Computed values

According to r2SCAN meta-GGA, Ca₃Zn₂Si₃ (#63) has a zinc electric field gradient (V_zz) of 8.15 ×10²¹ V/m², an EFG asymmetry (Zn) of 0.07, an abs(C_Q) for Zn of 24.0 MHz and a highest ν_NQR(Zn) of 7.20 MHz.